Calculated properties

Calculations on strontium magnesium aluminum nitride (SrMg2Al2N4) (Cm) (temp. 600 K) with DFT (r2SCAN) yield a phonon thermal conductivity (κ_ph) of 6.3 W/m-K, a phonon thermal conductivity of the isotopically pure crystal of 6.4 W/m-K, a lattice thermal conductivity at a grain size of 100 nm of 4.9 W/m-K, a thermal diffusivity α (lattice only) of 2.1 mm²/s, an isochoric heat capacity Cv of 3.05 MJ/(m³ K) and an anharmonic linewidth/frequency (heat-capacity-weighted, %) of 2.0.